Simulation summary

Within HSE06+D3(BJ), monoclinic Mo₃S₃Se₂Te (Cm, no. 8) is found to have a computed energy band gap of 1.11 eV.
monoclinic CdSbBr (P2₁/m, no. 11) (constrained to the CdSbI lattice) was studied in HSE06+D3(BJ), where its computed energy band gap equals 0.73 eV.